Computed values

(EtCp)Rh(COD)/H2 thermal ALD process for Rh on Rh(111), doses: 10 Pa for 2 s then 100 Pa for 10 s, with 5 s purges, cod: 1,5-cyclooctadiene
functional: a mean-field microkinetic model on optB88-vdW//rev-vdW-DF2 (worse than guessing on published processes)
remark: this model missed its lab check; the model has no sink for the precursor's carbon, so any that stays limits growth; self-limited growth
net Rh growth per cycle (400 °C): 1.2 atoms/nm²